DFT results

Compound, Symmetry, Case, Theory, Transition level above valence band (+2/0) [eV], Transition level above valence band (0/-1) [eV], Transition level above valence band (-1/-2) [eV]
zinc-blende AlAs, F-43m, vacancy of As next to interstitial H, r2SCAN, 0.67, 1.55, 1.70